1. Ta-doped Pt(111) (one substitutional Ta in the topmost layer): r²SCAN+rVV10 on rescaled rev-vdW-DF2 geometries (remark: the same calculation in rev-vdW-DF2 missed its lab check on pure metals) substitutional formation energy E_form (Ta supplied by solid tantalum, Pt removed to solid platinum) -2.78 eV, segregation energy relative to the equivalent site 4.6 Å below the surface (negative if this site is favored) 1.07 eV
2. single Ti-for-Mo substitution 3.1 Å under the terminating Si plane of tetragonal MoSi2(112): BEEF-vdW on rescaled rev-vdW-DF2 geometries (remark: the same calculation in rev-vdW-DF2 missed its lab check on pure metals) substitutional formation energy E_form (Ti supplied by solid titanium, Mo removed to solid molybdenum) 0.38 eV, segregation energy relative to the equivalent site 5.0 Å below the surface (negative if this site is favored) -0.08 eV
3. substitutional P at a top-layer Al site of the Al/Co-terminated CoAl(110) surface: RPBE on rescaled rev-vdW-DF2 geometries (remark: the same calculation in rev-vdW-DF2 missed its lab check on pure metals) P-on-Al defect formation energy E_f (chemical potentials: gas-phase PH3 − 3/2 H2 for P, elemental solid for Al) -0.36 eV, segregation energy relative to the equivalent site 4.1 Å below the surface (negative if this site is favored) -1.05 eV
4. Ir on Ru's site in amorphous Ru46W28N26, mean over sites: PBEsol on r²SCAN geometries (remark: not checked against measurements; a learned potential made the glass; only 2 sites gave a value) substitutional energy with respect to bulk iridium and bulk ruthenium 0.03 eV
5. O in place of one Ti atom 0.2 Å below the Si/Ti-terminated Ti5Si3(0001) surface, O relaxes off the site: r²SCAN+rVV10 on rescaled rev-vdW-DF2 geometries (remark: the same calculation in rev-vdW-DF2 missed its lab check on pure metals; the slab may have a lower magnetic state) formation energy of substitutional O on the Ti site relative to H2O(g) − H2(g) and Ti(s) -1.58 eV
6. B substituting for one Ru atom 3.9 Å beneath the stepped Ru(10-15) surface: BEEF-vdW on rescaled rev-vdW-DF2 geometries (remark: the same calculation in rev-vdW-DF2 missed its lab check on pure metals) B-on-Ru defect formation energy E_f (chemical potentials: gas-phase BH3 − 3/2 H2 for B, elemental solid for Ru) 1.05 eV
7. substitutional Ag at the Ni site 0.3 Å below the Ni/Si-terminated NiSi(111) surface, axes b < a < c: r²SCAN+rVV10 on rescaled rev-vdW-DF2 geometries (remark: the same calculation in rev-vdW-DF2 missed its lab check on pure metals) energy to replace one nickel atom with silver, using solid silver and ferromagnetic solid nickel as reservoirs 1.33 eV, segregation energy relative to the equivalent site 4.0 Å below the surface (negative if this site is favored) -1.18 eV
8. Al/Ru-terminated RuAl(110) with one Ru atom 2.1 Å below the surface replaced by C, C relaxes off the site: r²SCAN+rVV10 on rescaled rev-vdW-DF2 geometries (remark: the same calculation in rev-vdW-DF2 missed its lab check on pure metals; the slab may have a lower magnetic state) ΔE for host + CH4(g) → host with C in place of one Ru + 2 H2(g) + Ru(s) 3.43 eV, segregation energy relative to the equivalent site 4.2 Å below the surface (negative if this site is favored) -0.91 eV
9. S in place of one Si atom 4.2 Å below the Si-terminated MnP-type RhSi(011) surface, axes b < a < c: RPBE on rescaled rev-vdW-DF2 geometries (remark: the same calculation in rev-vdW-DF2 missed its lab check on pure metals; run without spin, though it may be magnetic) formation energy of substitutional S on the Si site relative to H2S(g) − H2(g) and Si(s) 1.69 eV
10. single platinum atom substituted into the rhodium lattice 2.2 Å beneath the (111) face: rev-vdW-DF2 (remark: this method missed its lab check on pure metals) substitutional formation energy E_form (Pt supplied by solid platinum, Rh removed to solid rhodium) 0.01 eV, segregation energy relative to the equivalent site 4.3 Å below the surface (negative if this site is favored) 0.07 eV
11. bromine incorporated at one Al lattice site 4.7 Å beneath the Al-terminated (001) surface of CuAl2 (θ): BEEF-vdW on rescaled rev-vdW-DF2 geometries (remark: the same calculation in rev-vdW-DF2 missed its lab check on pure metals) substitutional formation energy E_f (μ_Br from gaseous HBr minus 1/2 H2, μ_Al from bulk solid Al) 2.12 eV
12. B in place of one Ta atom 3.3 Å below the N-terminated ε-TaN(10-11) surface, B relaxes off the site: BEEF-vdW on rescaled rev-vdW-DF2 geometries (remark: the same calculation in rev-vdW-DF2 missed its lab check on pure metals) B-on-Ta defect formation energy E_f (chemical potentials: gas-phase BH3 − 3/2 H2 for B, elemental solid for Ta) 2.68 eV
13. TaSi2(10-12) slab with one Cu atom substituted at the Ta site 3.3 Å below its Si-terminated surface: r²SCAN+rVV10 on rescaled rev-vdW-DF2 geometries (remark: the same calculation in rev-vdW-DF2 missed its lab check on pure metals) substitutional formation energy E_form (Cu supplied by solid copper, Ta removed to solid tantalum) 2.97 eV, segregation energy relative to the equivalent site 4.2 Å below the surface (negative if this site is favored) -0.68 eV
14. PtSi(011) slab with one Ta atom substituted at the Pt site 1.0 Å below its Si-terminated surface, axes b < a < c: rev-vdW-DF2 (remark: this method missed its lab check on pure metals) substitutional formation energy E_form (Ta supplied by solid tantalum, Pt removed to solid platinum) 1.59 eV, segregation energy relative to the equivalent site 4.0 Å below the surface (negative if this site is favored) 0.48 eV
15. Zn_Al in Al3Ti(110) (Al termination, depth 1.1 Å): RPBE on rescaled rev-vdW-DF2 geometries (remark: the same calculation in rev-vdW-DF2 missed its lab check on pure metals) substitutional formation energy E_form (Zn supplied by solid zinc, Al removed to solid aluminum) 0.52 eV, segregation energy relative to the equivalent site 4.0 Å below the surface (negative if this site is favored) -0.03 eV
16. single Si-for-Co substitution 1.9 Å deep in the Co/Si-terminated CoSi2(110) slab: BEEF-vdW on rescaled rev-vdW-DF2 geometries (remark: the same calculation in rev-vdW-DF2 missed its lab check on pure metals; metastable, as a structure with a displaced host atom lies lower) energy to replace one cobalt atom with silicon, using solid silicon and ferromagnetic solid cobalt as reservoirs 1.72 eV, segregation energy relative to the equivalent site 3.8 Å below the surface (negative if this site is favored) -0.15 eV